Relaxed structures from a DFT study of W on Ga's site near the interface of amorphous HfO2 on amorphous InGa3Zn2O8

They can include metastable forms and reference structures, such as a clean host or a free molecule. Learned potentials proposed many of the starting structures, and made any amorphous part.

A periodic cell (Ga59Hf80In20O320WZn40, charge +1), relaxed in HSE06:
520
Lattice="11 11 0 -11 11 0 0 0 25.96" pbc="T T T"
O -4.755 8.383 0.043
Ga 0.909 4.894 0.163
Ga 0.887 15.827 0.183
O 0.612 1.359 0.402
O 0.679 12.311 0.399
Ga -9.21 9.342 0.549
O 4.639 5.606 0.622
O 3.362 7.975 0.552
O -6.763 10.952 0.659
O 4.641 11.015 0.685
O 4.499 16.744 0.739
W 2.029 9.17 0.819
O 0.562 18.998 0.786
O -0.569 5.978 0.942
O -7.577 8.439 0.91
O -0.729 16.814 0.945
O 0.232 8.391 1.05
Zn -6.222 12.834 0.981
Zn 4.822 12.958 1.014
In -1.238 2.487 1.127
In -1.267 13.406 1.084
O -3.286 9.923 1.339
O 7.722 9.965 1.266
O 1.894 5.535 1.669
O -3.815 5.857 1.741
Zn -3.696 11.819 1.706
Zn 7.288 11.849 1.693
O 1.821 16.482 1.681
O -3.8 16.838 1.699
Zn -3.982 7.959 1.831
Zn 7.079 7.965 1.754
In 9.765 9.834 1.852
O -10.008 10.343 1.931
In -1.274 9.774 1.971
Zn -5.216 15.471 2.047
Ga -6.54 9.752 2.096
O 1.101 10.43 2.084
Ga -9.608 12.279 2.141
O -4.746 13.544 2.135
Zn 5.681 15.629 2.093
Ga 4.451 9.94 2.218
Ga 1.433 12.331 2.151
O -7.847 12.994 2.174
O 3.198 13.022 2.211
O 6.237 13.705 2.174
In 3.654 6.624 2.317
Ga 0.595 6.792 2.306
Ga 0.488 17.753 2.255
O -1.968 18.802 2.336
O 0.611 3.039 2.405
O 0.602 14.014 2.413
O -2.09 7.73 2.474
O -1.646 11.865 2.489
O 9.323 11.898 2.495
O -2.102 14.695 2.547
Ga -2.107 16.581 2.537
In 3.431 17.764 2.454
O -2.012 3.829 2.588
Ga -2.109 5.719 2.633
Zn 2.63 3.797 2.719
O 1.968 8.058 2.746
Zn 2.624 14.849 2.723
O 5.163 8.144 2.793
O -5.826 8.06 2.881
O -5.262 11.017 2.978
O 5.84 11.15 3.036
O 1.681 18.834 3.151
O 4.285 4.856 3.345
O 4.207 15.927 3.395
O -7.703 10.148 3.469
O -0.421 16.773 3.545
O -0.324 5.867 3.583
Zn 7.585 13.974 3.601
Ga -9.533 9.64 3.734
Zn -6.981 11.98 3.711
Zn -3.416 13.813 3.656
Ga 1.707 9.817 3.815
O 3.511 10.295 3.788
Zn 4.205 12.187 3.787
Ga 0.155 4.091 3.886
Ga 0.151 15.06 3.897
O -0.73 20.654 3.988
O -0.903 9.687 4.081
O -9.843 11.747 4.07
O 1.191 11.771 4.166
O -2.824 17.054 4.284
O -2.734 6.014 4.425
O 1.91 4.283 4.543
Ga -4.299 10.649 4.476
Ga 6.768 10.664 4.516
In 10.081 11.81 4.52
In -1.979 18.961 4.482
In -2.06 7.994 4.612
O 7.05 8.881 4.647
In -0.928 11.793 4.552
O 1.875 15.27 4.589
Ga -5.642 7.861 4.741
Ga 5.379 7.914 4.668
O -4.003 8.883 4.735
O 3.405 6.898 4.795
O -3.021 11.98 4.937
O 3.447 17.903 4.905
O -0.745 2.983 5.043
O 8.05 11.94 5.007
O -0.769 13.96 5.046
Ga 3.474 5.064 5.132
O -4.42 14.578 5.064
O 6.648 14.559 5.129
Ga 3.44 16.05 5.186
O -7.338 12.96 5.266
O 3.701 13.127 5.316
O 1.498 9.109 5.495
Ga -3.824 16.209 5.524
Ga -3.784 5.189 5.626
O 1.573 20.292 5.588
O -5.109 6.433 5.73
O 5.843 6.453 5.653
O -5.173 11.242 5.979
O 5.848 11.262 5.989
In -9.112 12.256 6.023
In 1.934 12.386 6.043
Ga 2.74 7.967 6.124
Ga 2.718 19.024 6.147
Zn -5.95 13.907 6.153
Zn 5.106 13.981 6.246
O 4.53 8.678 6.314
O -6.474 8.684 6.368
O -1.311 18.916 6.442
O -1.314 7.923 6.53
O -0.197 0.341 6.57
O -0.191 11.349 6.596
Zn -0.019 9.344 6.689
Zn -0.024 20.33 6.687
Ga -0.564 3.406 6.818
O 4.074 4.549 6.813
Ga -3.596 12.098 6.766
Ga 7.445 12.113 6.796
Ga -0.592 14.425 6.812
O 4.07 15.582 6.871
Ga -6.289 10.373 7.123
Ga 4.707 10.369 7.085
O -3.102 16.209 7.248
O 1.05 2.66 7.314
O -0.482 5.149 7.311
O -3.08 5.192 7.347
O 2.975 10.98 7.317
O 1.033 13.715 7.335
O -0.5 16.17 7.289
Zn -5.373 7.222 7.433
Zn 5.651 7.22 7.379
O -8 11.007 7.384
O -1.911 2.333 7.6
O -4.703 13.334 7.564
O -1.935 13.344 7.575
O 6.329 13.331 7.612
Ga -1.908 17.624 7.609
Ga -1.893 6.611 7.668
O 2.037 7.407 7.708
O 2.013 18.428 7.726
O -2.719 10.773 7.781
O 8.295 10.769 7.812
O -3.629 7.648 8.248
O 7.378 7.657 8.215
Ga 9.91 11.645 8.216
Ga -1.12 11.667 8.202
Zn 0.91 5.887 8.298
Zn 0.891 16.901 8.293
O -5.238 10.403 8.609
O 5.747 10.396 8.583
In -3.311 3.605 8.729
O 0.406 9.785 8.659
In -3.337 14.626 8.665
O 0.38 20.82 8.665
Ga 4.197 4.678 8.757
Ga 4.191 15.68 8.811
O -6.475 6.664 8.92
O 4.538 6.667 8.865
Ga -3.57 9.418 8.854
Ga 7.421 9.421 8.852
Ga -8.823 10.345 8.899
Ga 2.181 10.349 8.872
Zn 1.77 2.663 9.024
Zn 1.757 13.678 9.042
O -7.238 13.886 9.143
O -0.807 6.889 9.245
Zn 5.475 12.521 9.195
Zn -5.544 12.556 9.184
O 3.756 13.876 9.151
O -0.825 17.908 9.207
Ga 2.846 7.396 9.442
Ga 2.83 18.397 9.454
O 2.373 5.466 9.597
O -7.563 9.187 9.575
O 3.442 9.19 9.551
O -5.005 15.647 9.552
O 5.996 15.639 9.595
O 2.347 16.463 9.604
O 1.942 11.786 9.949
Ga -0.279 8.689 10.017
O -9.058 11.786 9.969
O -1.101 11.999 10.03
O 9.901 11.999 10.046
Ga -0.298 19.696 10.013
O -2.06 9.327 10.115
O 8.928 9.327 10.125
O -3.831 13.068 10.082
O 7.171 13.051 10.123
In -4.685 6.649 10.201
In 6.307 6.652 10.173
O -2.145 15.17 10.421
O -2.139 4.16 10.485
O -4.585 8.845 10.483
O 6.407 8.845 10.471
O 1.345 7.829 10.603
O 1.32 18.837 10.598
Ga -1.453 5.871 10.714
Ga -6.148 9.896 10.664
Ga 4.837 9.881 10.668
Ga -1.459 16.873 10.675
O 1.123 3.154 10.764
O -6.182 11.715 10.771
O 4.815 11.698 10.774
O 1.118 14.147 10.784
Ga 8.311 11.933 11.028
Ga -2.7 11.954 11.005
Zn -10.517 11.451 11.142
Zn 0.483 11.451 11.131
O -2.863 6.867 11.181
In -7.695 13.004 11.204
In 3.311 13.002 11.197
O -2.873 17.862 11.157
Ga 1.844 4.814 11.403
Ga 1.837 15.816 11.413
Zn -3.747 14.491 11.553
Zn 7.248 14.469 11.601
O 3.528 4.019 11.699
O -0.021 5.326 11.7
Ga -3.054 8.826 11.669
Ga 7.935 8.81 11.672
O 3.531 15.025 11.688
O -0.038 16.328 11.688
O 0.089 9.601 11.841
O 0.08 20.607 11.849
O -5.909 6.67 11.884
O 5.076 6.677 11.85
In -0.71 3.147 12.044
In -0.714 14.146 12.038
O -3.308 10.705 12.2
O 7.69 10.684 12.216
O -6.491 9.372 12.373
O 4.492 9.361 12.375
Ga 4.728 5.062 12.515
Ga 1.142 8.036 12.49
O -2.621 13.116 12.49
O 8.373 13.092 12.52
Ga 4.728 16.053 12.532
Ga 1.128 19.046 12.487
O -0.006 1.293 12.827
O 2.109 6.32 12.821
O 0.013 12.295 12.828
O 2.099 17.329 12.811
O -8.183 11.956 12.921
O 2.83 11.96 12.921
O -4.77 15.127 12.963
O 6.214 15.103 12.999
Zn -5.305 8.071 13.178
Zn 5.681 8.059 13.176
O 1.271 3.719 13.348
O 1.287 14.738 13.349
O -0.404 7.408 13.402
O 7.584 8.242 13.356
O -3.402 8.271 13.358
O -0.413 18.417 13.403
Zn -0.607 10.415 13.461
Zn 10.386 10.416 13.47
Zn -7.549 10.227 13.615
Zn 3.446 10.225 13.625
O -1.297 4.207 13.811
O -1.285 15.204 13.804
Hf 0.256 5.522 13.873
Hf 0.25 16.534 13.867
O 2.106 19.622 14.047
Hf 1.57 1.941 14.105
O 2.112 8.614 14.053
Hf -3.571 11.8 14.084
Hf 7.429 11.802 14.094
Hf 1.594 12.962 14.098
O 4.304 5.247 14.36
O 4.29 16.241 14.374
Zn -2.073 7.484 14.505
Zn -2.081 18.479 14.512
Hf 3.185 6.927 14.703
O -2.072 10.674 14.727
O 8.932 10.677 14.738
O -5.253 13.027 14.694
O 5.75 13.015 14.729
Hf 3.184 17.931 14.694
O -6.075 7.941 14.957
O 4.927 7.939 14.963
Hf -5.261 15.018 15.026
O 0.513 10.739 15.063
O -10.467 10.785 15.061
Hf 5.713 15.005 15.059
O -4.871 10.618 15.261
O 6.13 10.607 15.273
O -2.494 13.126 15.333
O 8.493 13.13 15.341
O 1.669 5.682 15.365
O 1.665 16.693 15.355
O -7.697 10.588 15.515
O 3.293 10.586 15.526
O -7.956 13.453 15.491
O 3.075 13.456 15.493
O -3.689 5.039 15.606
O -0.918 5.942 15.617
O -3.672 16.058 15.589
O -0.916 16.947 15.615
O 0.427 2.178 15.773
Hf -1.873 4.091 15.804
O 0.466 13.124 15.78
Hf -1.865 15.091 15.794
O -3.039 7.887 16.134
Hf -9.416 9.453 16.145
Hf -1.042 11.824 16.108
Hf 9.953 11.845 16.11
Hf -6.397 11.995 16.088
Hf 4.62 11.965 16.118
O -3.025 18.903 16.143
Hf 1.581 9.449 16.159
Hf -4.83 8.849 16.409
Hf 6.179 8.848 16.417
O 2.725 7.678 16.598
O 2.724 18.678 16.588
O 0.006 8.095 16.71
O 0.011 19.104 16.709
O -5.586 14.925 17.008
O -0.032 15.085 17.025
Hf 1.837 2.983 17.149
O -0.038 4.113 17.057
Hf 0.68 6.19 17.071
Hf 1.854 13.968 17.149
O 5.413 14.938 17.052
Hf 0.689 17.191 17.068
O -5.506 7.168 17.542
O 5.501 7.169 17.541
O -0.895 10.362 17.507
O 10.103 10.382 17.51
O -5.067 12.19 17.596
O 5.965 12.186 17.622
O -2.549 4.273 17.723
Hf -1.864 8.478 17.72
O -2.546 15.236 17.702
Hf -1.852 19.486 17.737
Hf -4.15 5.602 17.81
Hf -4.136 16.597 17.786
O -1.464 1.84 17.885
O -6.056 9.683 17.921
O -3.515 9.678 17.879
O 4.949 9.695 17.909
O 7.491 9.671 17.913
O -8.845 10.092 17.884
O 2.132 10.102 17.906
O -1.461 12.788 17.9
O 3.512 12.846 17.884
O -7.509 12.865 17.876
O 2.184 4.823 18.009
O 2.186 15.805 18
Hf -7.306 8.052 18.426
Hf 3.715 8.061 18.421
O 1.049 1.776 18.567
O 1.072 12.798 18.592
O -2.732 17.813 18.648
O -2.748 6.839 18.669
Hf -5.725 13.834 18.783
Hf 5.294 13.814 18.803
Hf -0.935 3.655 18.903
O -0.23 5.765 18.919
Hf -0.92 14.596 18.878
O -0.217 16.709 18.896
O 1.684 7.505 18.979
O 1.671 18.472 18.966
Hf -4.631 10.91 19.172
Hf 6.428 10.916 19.217
Hf 10.088 11.433 19.249
Hf -0.962 11.364 19.275
Hf -8.345 11.493 19.306
Hf 2.67 11.498 19.319
O 6.102 15.732 19.439
O -4.938 15.754 19.388
O -0.846 8.437 19.527
O -0.846 19.388 19.533
O 3.859 6.456 19.681
O 3.848 17.423 19.664
O -4.098 13.078 19.775
O 6.93 13.073 19.806
Hf 1.789 5.61 19.91
Hf 1.793 16.586 19.907
O -6.39 11.923 19.978
O 4.637 11.92 19.989
O -7.764 9.384 20.084
O 3.278 9.414 20.076
O -2.697 10.779 20.096
O 8.39 10.781 20.12
O -10.22 10.76 20.157
O 0.762 10.775 20.207
O -2.133 15.474 20.223
O 0.734 3.901 20.33
O -2.128 4.538 20.274
O 0.731 14.865 20.348
Hf -1.538 6.526 20.438
O -6.822 14.436 20.403
O 4.192 14.425 20.423
Hf -1.508 17.448 20.401
O -1.129 2.086 20.466
Hf 1.001 8.752 20.47
O -1.139 13.034 20.473
Hf 0.977 19.742 20.489
O -4.931 9.721 20.895
O 6.178 9.712 20.929
O -8.648 12.598 21.133
Hf 4.752 5.301 21.166
O 2.376 12.573 21.166
Hf 4.745 16.309 21.173
O 0.432 17.757 21.246
O 0.428 6.821 21.271
O -3.007 7.664 21.29
Hf -3.363 14.209 21.259
Hf 7.617 14.266 21.271
O -2.905 18.644 21.285
Hf 0.56 2.301 21.544
Hf 0.567 13.256 21.528
O 2.661 5.584 21.73
O 2.669 16.558 21.733
Hf 4.399 9.051 21.839
Hf -3.03 9.611 21.774
Hf 8.162 9.582 21.789
Hf -6.673 9.02 21.869
O -0.883 9.44 21.903
O -4.335 15.873 21.912
O -0.685 20.444 21.919
O -4.362 4.902 21.99
O -5.732 7.162 22.026
Hf -6.78 12.986 21.956
Hf 4.24 12.998 21.974
O 5.296 7.164 22.073
O 2.316 8.45 22.125
O 2.275 19.408 22.144
O -1.82 16.643 22.422
O -1.853 5.757 22.469
O -6.806 10.946 22.519
O 4.305 10.968 22.517
O -4.759 13.102 22.476
O 6.25 13.166 22.507
O -2.279 2.849 22.933
Hf -3.769 6.665 22.944
O -2.289 13.791 22.93
O -6.738 14.923 22.853
O 4.237 14.939 22.9
Hf -3.68 17.596 22.89
O 0.477 3.482 23.146
Hf 1.678 6.787 23.051
Hf 1.634 17.722 23.055
O 0.424 0.939 23.241
O 0.478 14.397 23.15
O 0.472 11.835 23.311
O -2.5 10.829 23.42
O 7.275 8.623 23.481
O -3.857 8.683 23.485
O 8.726 10.696 23.487
Hf -0.547 10.164 23.655
Hf -0.281 21.116 23.733
Hf -1.314 4.425 23.858
Hf -1.339 15.343 23.889
O 0.333 19.151 23.947
O 0.424 8.335 24.021
O -6.764 8.915 24.025
O 4.318 8.964 23.997
O -7.852 12.721 24.042
O 3.207 12.641 24.078
O 3.193 6.266 24.295
Hf -3.859 13.11 24.368
Hf 7.171 13.257 24.395
O -5.096 16.814 24.376
O 3.117 17.329 24.387
O 0.353 5.855 24.479
O -5.188 5.968 24.489
O 0.338 16.744 24.507
Hf -7.101 10.86 24.551
Hf 4.195 10.913 24.568
O 6.216 11.301 24.596
Hf 1.25 2.188 24.678
O -2.462 6.624 24.74
O -4.976 11.284 24.701
Hf 1.307 13.161 24.686
O -2.456 17.433 24.684
Hf 4.162 4.368 24.758
Hf 4.166 15.475 24.772
O -9.128 10.281 24.948
O -2.959 4.01 25.01
Hf 4.791 7.343 25.095
Hf 7.565 9.879 25.116
O -2.931 14.822 25.087
Hf -3.562 9.91 25.159
Hf -6.394 7.446 25.355
Hf -0.77 7.423 25.378
O -1.529 9.373 25.354
O 2.272 10.302 25.443
O -5.549 13.918 25.378
O 5.455 13.997 25.383
Hf -0.789 18.316 25.383
O 2.331 3.822 25.475
O -0.299 14.464 25.548
O 2.362 14.803 25.478
O -1.368 20.366 25.497
O -0.322 3.566 25.553
Zn -3.75 5.547 25.831
Zn -3.752 16.395 25.806
O 6.345 8.305 25.912
O -2.775 12.204 25.878
O 8.233 12.403 25.929
